When gaseous InCl(OtBu) (name: (tert-butoxo)chloroindium) is calculated with CCSD(T)//ωB97X-D3(BJ) (remark: not checked against measurements; the ion is at best metastable), the adiabatic ionization energy is 7.41 eV.